Compound, Space group, Case, Method, Remark, "Binding energy of interstitial Ar to the vacancy (positive if they attract, without zero-point energy) [eV]", "Binding energy of interstitial Ar to the vacancy (positive if they attract, with zero-point energy) [eV]"
TiAl3, I4/mmm, "Ar trapped at a vacancy of Al, the lowest of the inequivalent Al sites, Ar next to 4 Ti and 8 Al", DFT (r2SCAN), "not checked against measurements; the lowest interstitial has a host atom off its site, which may take a high barrier to reach; in the undisturbed crystal it would dissolve less, bind to vacancies much more strongly and perhaps move faster", 4.65, 4.65